FeMnSSe (R3m) by PBEsol -> ΔHf -0.3 eV atom⁻¹